At the GAM level, CsInCuSe₂ (Cmme, orthorhombic) shows a N(E) within ~0.2 eV of EF of 0.640 states/eV per atom.
According to r2SCAN+D3(BJ), C₂₈H₁₆S₂ (P2₁/c, monoclinic) (under 6 GPa) has a theoretical VBM–CBM gap of 1.42 eV.